1. W at the Σ9 (114)[1-10] symmetric tilt grain boundary in fcc Ir, substituting on the most compressed Ir site, one solute atom per 1.25 nm²: r2SCAN (remark: this method missed its lab check) segregation energy relative to a substitutional site in bulk Ir (negative = favorable segregation) 0.20 eV